Y₂MnCuC [P4/mmm], neutral copper on the manganese site, 30-atom cell, from the pure elements
functional: PBEsol
remark: not the ground state; doubtful
energy of formation: -0.3 eV

RbLi₂YCl₆ [R3̄], neutral yttrium vacancy, 40-atom cell, from the pure elements
functional: WC
remark: doubtful: it includes the strain energy of another functional's geometry
energy of formation: 13.1 eV

YRhAl5 [P4/mmm], neutral He interstitial, 56-atom cell, from the pure elements
functional: HSE06
remark: doubtful: it includes the strain energy of another functional's geometry
energy of formation: 1.3 eV

TaPd₅Zn₄ [P4/mmm], neutral tantalum vacancy, 40-atom cell, from the pure elements
functional: r2SCAN+D3(BJ)
energy of formation: 2.1 eV

BaAg₂Sn₃ [P6/mmm], neutral barium vacancy, 36-atom cell, from the pure elements
functional: PBEsol
remark: doubtful
energy of formation: 2.8 eV

Mg₇CuO₈ [P4/mmm], neutral oxygen vacancy (site 1 of 4), 64-atom cell, from the pure elements
functional: MACE-MPA-0 (machine-learned potential)
energy of formation: 5.2 eV

Ga₃Al₂P₃Sb₂ [Cm], neutral phosphorus on the aluminum site, 30-atom cell, from the pure elements
functional: r2SCAN
energy of formation: 3.0 eV

Ca₃Cu₂O₅ [Immm], neutral oxygen self-interstitial, 50-atom cell, from the pure elements
functional: r2SCAN+rVV10
energy of formation: 0.3 eV

RbAuS2O8 [P-1], neutral Cu interstitial, 36-atom cell, from the pure elements
functional: PBEsol
energy of formation: 0.8 eV

Mg₂Cd₄HgSe₇ [R3m], neutral magnesium vacancy (site 2 of 2), 42-atom cell, from the pure elements
functional: MACE-MPA-0 (machine-learned potential)
energy of formation: 3.6 eV

BaAg₆In₆ [C2/m], neutral barium on the indium site (site 1 of 3), 26-atom cell, from the pure elements
functional: PET-OMAD-S (machine-learned potential)
energy of formation: 0.5 eV

Li₂CuAs [P3̄m1], neutral copper vacancy, 32-atom cell, from the pure elements
functional: PBEsol+D3(BJ)
remark: doubtful: it includes the strain energy of another functional's geometry
energy of formation: 0.5 eV

CaZnAsH [R3̄m], neutral hydrogen vacancy, 56-atom cell, from the pure elements
functional: r2SCAN
energy of formation: 1.1 eV

BaCoF₆ [R3̄m], neutral barium vacancy, 32-atom cell, from the pure elements
functional: PBEsol
remark: doubtful
energy of formation: 11.8 eV

ordered Ga₀.₅Al₀.₅P [P3m1], neutral aluminum on the gallium site (site 3 of 4), 48-atom cell, from the pure elements
functional: MACE-MPA-0 (machine-learned potential)
energy of formation: -0.4 eV

MoRu2Si [P4/mmm], neutral Mo-on-Si antisite, 32-atom cell, from the pure elements
functional: PET-OMat-S (machine-learned potential)
energy of formation: 2.0 eV

FeNi5P [P4/mmm], neutral Ni vacancy (11-fold site), 28-atom cell, from the pure elements
functional: r2SCAN
energy of formation: 1.5 eV

Ca₅MgS₆ [C2/m], neutral lithium interstitial, 36-atom cell, from the pure elements
functional: HSE06
remark: doubtful: it includes the strain energy of another functional's geometry
energy of formation: 1.4 eV

ordered Sn₀.₁Ge₀.₂Si₀.₇ [P1], neutral silicon vacancy (site 6 of 7), 30-atom cell, from the pure elements
functional: MS0
remark: doubtful: it includes the strain energy of another functional's geometry
energy of formation: 2.7 eV

Au3Ag7Sn [P3m1], neutral Ag vacancy (next to 8 Ag, 2 Au and 1 Sn), 33-atom cell, from the pure elements
functional: HSE06
remark: doubtful: it includes the strain energy of another functional's geometry
energy of formation: 0.6 eV

Rb₂TeSe₂ [Cc], neutral rubidium vacancy (7-fold site), 30-atom cell, from the pure elements
functional: PET-OMat-S (machine-learned potential)
energy of formation: 2.2 eV

Mg₃Cd₃S₂Te₄ [P1], neutral tellurium on the cadmium site (site 1 of 3), 36-atom cell, from the pure elements
functional: LDA
remark: doubtful: it includes the strain energy of another functional's geometry
energy of formation: 2.1 eV

In₂Ga₃P₂Sb₃ [Cm], neutral phosphorus vacancy (next to 3 Ga and 1 In), 30-atom cell, from the pure elements
functional: SevenNet-0+D3(BJ) (machine-learned potential)
energy of formation: 1.2 eV

Pt5Se8Te2 [P-3m1], neutral Se-on-Pt antisite (site 2 of 3), 45-atom cell, from the pure elements
functional: LDA
remark: doubtful: it includes the strain energy of another functional's geometry
energy of formation: 1.3 eV

La₂Ag₃GaAl₄ [P4̄m2], neutral aluminum on the lanthanum site, 30-atom cell, from the pure elements
functional: HSE06
remark: doubtful: it includes the strain energy of another functional's geometry
energy of formation: 3.8 eV

Ti₄Nb₃N₇ [C2/m], neutral titanium vacancy (site 2 of 2), 42-atom cell, from the pure elements
functional: HSE06
remark: doubtful: it includes the strain energy of another functional's geometry
energy of formation: 2.6 eV

Hf₃Rh₃Ni₂B [P6̄2m], neutral nickel on the hafnium site, 27-atom cell, from the pure elements
functional: BEEF-vdW
remark: doubtful: it includes the strain energy of another functional's geometry
energy of formation: 1.7 eV

Sn₃Ge₂SiN₈ [R3m], neutral germanium vacancy (6-fold site), 56-atom cell, from the pure elements
functional: GAM
remark: doubtful: it includes the strain energy of another functional's geometry
energy of formation: 4.4 eV

SnGe₅ [P2₁], neutral germanium self-interstitial, 24-atom cell, Sn-rich
functional: HSE06
remark: doubtful: it includes the strain energy of another functional's geometry
energy of formation: 2.1 eV

Rh2Te [P31m], neutral Te-on-Rh antisite (4-fold site), 27-atom cell, Rh-rich
functional: PET-OMAD-S (machine-learned potential)
remark: doubtful: a label or description may not fit the structure that was computed
energy of formation: 1.6 eV

Mg₃ZnSn₂O₈ [Imm2], neutral tin vacancy, 28-atom cell, from the pure elements
functional: SevenNet-0+D3(BJ) (machine-learned potential)
energy of formation: 10.6 eV

Pt₂NiCu₅ [Pbam], neutral copper vacancy (site 2 of 3), 32-atom cell, from the pure elements
functional: r2SCAN+rVV10
energy of formation: 1.4 eV